{"compound": "fluorinated bixbyite In2O3(111), with 10.1 F per nm²", "system": "recoil ejection of O from the surface, kick along the outward normal to the O atom, which has 3 O-In bonds to the surface and lies 1.27 Å below the highest atom, 1.78 nm² cell at 0 K", "method": "r2SCAN molecular dynamics", "remark": "not checked against measurements", "estimated residual outward kinetic energy of O after escape, for a recoil energy of 7.199 eV [eV]": 0.16, "estimated residual outward kinetic energy of O after escape, for a recoil energy of 9.386 eV [eV]": 2.58}
{"compound": "rearranged form of fluorinated wurtzite ZnO(10-10), with F", "system": "recoil ejection of O from the surface, kick 50° from the outward normal at a random open azimuth to the O atom, which has 3 O-Zn bonds to the surface and lies 1.73 Å below the highest atom, 1.34 nm² cell at 0 K", "method": "r2SCAN molecular dynamics", "remark": "not checked against measurements", "estimated residual outward kinetic energy of O after escape, for a recoil energy of 9.03 eV [eV]": 0.71, "estimated residual outward kinetic energy of O after escape, for a recoil energy of 15.05 eV [eV]": 3.76}
{"compound": "Pt(111), with a quarter layer of O in fcc hollows (2×2)", "system": "recoil ejection of O from the surface, kick along the outward normal to the O atom, which has 3 O-Pt bonds to the surface and is outermost, 1.07 nm² cell at 0 K", "method": "r2SCAN molecular dynamics", "remark": "not checked against measurements", "estimated residual outward kinetic energy of O after escape, for a recoil energy of 4.428 eV [eV]": 0.11, "estimated residual outward kinetic energy of O after escape, for a recoil energy of 6.292 eV [eV]": 1.99}
{"compound": "H-capped Si0.5Ge0.5(100)-(2×1) surface (one H per dimer atom) to which 6.5 O per nm² have been added", "system": "recoil ejection of O from the surface, kick along the outward normal to the O atom, which has 2 O-Si bonds to the surface and lies 1.21 Å below the highest atom, 1.22 nm² cell at 0 K", "method": "r2SCAN molecular dynamics", "remark": "not checked against measurements", "estimated residual outward kinetic energy of O after escape, for a recoil energy of 12.02 eV [eV]": 0.12, "estimated residual outward kinetic energy of O after escape, for a recoil energy of 12.97 eV [eV]": 1.65}